Simulation summary

TiNbO4 in P-4m2, at 2.5 GPa; PET-OMat-S (machine-learned potential); volume 10.4 Å³ per atom
NiCu2Al in F-43m, at 6 GPa; GGA-PBEsol; density of states within about 0.2 eV of the Fermi level 0.384 states/eV per atom; mean Fermi velocity 8.311 10⁵ m/s
InGaS2 in P-6m2; PBE+D3(BJ); lattice constant a 3.729 Å; lattice constant c 15.79 Å; density 4.342 g/cm³; mean distance to the nearest neighbour 2.441 Å
Ba2La2MnO6 in I4/mmm, no. 139; GGA-PBEsol (remark: doubtful: the average over energy may be far from the value at the Fermi level itself, and can even change the other way); density of states within about 0.4 eV of the Fermi level 0.199 states/eV per atom
Ga2N3Y in Immm, no. 71; GGA-PBE (remark: doubtful); hole mass (harmonic mean over directions) 0.299 m_e
N5Sc4Y in C2/m, no. 12, biaxial ε∥ = +1%, (001) plane; DFT-LDA; energy relative to the unstrained cell 3.502 meV/atom; mean in-plane stress, positive in tension 4.648 GPa
ordered Sc0.5Al0.5N in Pna2_1, no. 33; GGA-PBEsol; static dielectric constant 13.7
LuAl3O6 in R3, -0.8% uniaxial strain along [1-100]; PET-MAD-S 1.6+D3(BJ) (machine-learned potential); energy relative to the unstrained cell 0.579 meV/atom; uniaxial stress, positive in tension -2.516 GPa
BiGeInTe4 in I-4m2, no. 119, at a pressure of 8 GPa; GGA-PBEsol; volume 28.2 Å³ per atom
Ag2InO5Ta in P4mm, no. 99; GGA-PBE (remark: doubtful); density of states within about 0.2 eV of the Fermi level 0.053 states/eV per atom
rock-salt ZnO in Fm-3m, +1% biaxial strain in the (001) plane; GGA-PBEsol; lowest optical phonon at the zone centre (negative if imaginary) 199.6 cm⁻¹
AsGa2In2N3 in Pm, no. 6, uniaxial strain ∥ [100]: -1.5%; GGA-PBE; lattice constant a 5.776 Å; lattice constant b 3.595 Å; lattice constant c 6.308 Å; density 6.163 g/cm³; mean distance to the nearest neighbour 2.073 Å; shortest distance from N to its first shell of neighbours 1.951 Å
Cs2InYBr6 in Fm-3m; r²SCAN+SOC; lowest optical phonon at the zone centre (negative if imaginary) -29.29 cm⁻¹
Ge8Pd5Pt3 in Pm, no. 6, biaxial ε∥ = +1%, (100) plane; GGA-PBE; density of states within about 0.4 eV of the Fermi level 0.322 states/eV per atom; energy relative to the unstrained cell 1.576 meV/atom; mean in-plane stress, positive in tension 1.539 GPa
CdK4P2 in R-3m, no. 166, uniaxially strained by +1.6% along [11-20], zero transverse strain; r²SCAN; energy relative to the unstrained cell 0.894 meV/atom; uniaxial stress, positive in tension 0.486 GPa
Nb3WO8 in Cmmm, +1% biaxial strain in the (010) plane; r²SCAN; longest distance from Nb to its first shell of neighbours 2.128 Å; strain normal to the (010) plane -0.392 %
Al2RuTi in Fm-3m, no. 225, lattice fixed to that of RuNiAl2; r²SCAN; density of states within about 0.2 eV of the Fermi level 0.854 states/eV per atom; mean Fermi velocity 2.879 10⁵ m/s; spin polarisation near the Fermi level 76.55 %; largest spin moment on one atom 0.430 μB
SSeTi, 2D form; DFT-LDA; density of states within about 0.2 eV of the Fermi level 0.287 states/eV per atom; mean in-plane Young's modulus of the sheet 67.39 N/m
BeCdHgSe3 in P3m1, no. 156; DFT-LDA; volume 23.6 Å³ per atom
CGe2Si2Sn in P3m1, no. 156, at a pressure of 5 GPa; r²SCAN; density of states within about 0.4 eV of the Fermi level 0.104 states/eV per atom
Al2W in P6_3/mmc, no. 194; GGA-PBEsol; formation energy 0.39 eV per atom
zinc-blende Sn0.5Ge0.5, biaxial ε∥ = +1.5%, (001) plane; GFN1-xTB (tight binding) (remark: without LO-TO splitting); highest zone-center phonon 225 cm⁻¹
o-HfO2 in Pca2_1, no. 29; MACE-MPA-0+D3(BJ) (machine-learned potential); energy relative to the Pbca structure 6.54 meV/atom
BaO2Sn in P4mm, no. 99; rVV10; shear modulus (Hill average) 18.67 GPa; Young's modulus (Hill average) 50.12 GPa; elastic constant C11 87.60 GPa; elastic constant C12 83.19 GPa; elastic constant C13 43.09 GPa